compound; case; method; remark; result
amorphous SiO2 with 4.1 OH/nm²; "reaction O-[C3H9Si]* + Ru(EtCp)2 → O-Ru(EtCp)* + [C3H9Si]EtCp (Ru(EtCp)2 = bis(ethylcyclopentadienyl)ruthenium) at a full inhibitor layer of hexamethyldisilazane (bound by SiMe3(NHSiMe3) + H* → SiC3H9* + SiC3H11N; 2.8 per nm²), A = 1.45 nm² per cell"; ωB97M-V//r2SCAN+rVV10; "not checked against measurements; from a constrained structure, not a true saddle; one patch of a glass that a learned potential made; the slab has a lower form"; "apparent activation energy relative to the separated reactants 3.57 eV; ETS − EIS, with the adsorbed state as initial state (IS) 4.32 eV"
isolated neutral Nb–Ta atom pair; energies in the center-of-mass system, collision at zero impact parameter, lowest state found; scalar-relativistic PBE0; not checked against measurements; "minimum interatomic separation R_min in a collision at 300 eV 0.932 Å; minimum interatomic separation R_min in a collision at 1000 eV 0.702 Å; minimum interatomic separation R_min in a collision at 3000 eV 0.518 Å"
Si; interstitial Fe (Fe_i), using elemental reference phases for the atomic chemical potentials; r2SCAN with HSE06 band edges; a lower state may be missing; "defect formation energy E^f for a mid-gap Fermi level 1.52 eV; stable charge state q at midgap EF 0.00 e"
gaseous tfac; name: the neutral radical of the trifluoroacetylacetonato ligand; ωB97X-D3(BJ); -; "lowest F Hirshfeld atomic charge -0.09 e; maximum Hirshfeld atomic charge q_max(F) -0.07 e; Hirshfeld ρs(CH3 group) -0.01; lowest Hirshfeld spin population on one C atom that bears no H -0.01; highest Hirshfeld spin population on one C atom that bears no H 0.01; lowest Hirshfeld spin population among the oxygen atoms 0.19"
CuAu-ordered Ga0.5Al0.5As; Zn substituting for Ga (Zn_Ga), ordered alloy, chemical potentials referenced to the elemental phases; HSE06; not checked against measurements; "defect formation energy E^f for a mid-gap Fermi level 0.38 eV; stable charge state q at midgap EF -1 e; formation energy E_f of the defect with charge 0 for a Fermi level at the top of the valence band 1.09 eV; formation energy E_f of the defect with charge -1 for a Fermi level at the top of the valence band 1.30 eV"
freestanding HfO2 membrane with (011) faces and 8 cation layers, derived from the polar oIII polymorph (Pca2_1); P along [001], double-sided H2O adsorption (2 per face) with 1 H⁺ removed at P+ and re-adsorbed at P−, all per 37 Å² cell; r2SCAN+rVV10; not checked against measurements; "surface stress fxx (x along the 5.22 Å cell edge, tensile > 0) -0.83 N/m; tension-positive surface stress at right angles to the cell's 5.22 Å side 1.63 N/m; absolute value of the shear surface stress τxy with x parallel to the 5.22 Å lattice vector 0.13 N/m"
wurtzite AlN with P on 8.33% of the anion sites; stress-free, Al48P4N44 cell, single domain; PBEsol; the same calculation in r2SCAN+rVV10 missed its lab check; "piezoelectric charge constant d33 6.2 pm/V; piezoelectric charge constant d31 -2.4 pm/V; piezoelectric charge constant d15 -3.2 pm/V; clamped-film piezoelectric coefficient d33,f along c 4.80 pm/V"
adlayer of CH3O on silicon-terminated RhSi (011) of MnP prototype (lattice constants b < a < c); in-plane cell area 1.58 nm²; rev-vdW-DF2; the surface itself rearranges; "work function Φ at 10.1 nm⁻² 3.32 eV; average Bader charge per adsorbate at a coverage of 10.1 nm⁻² -0.79 e"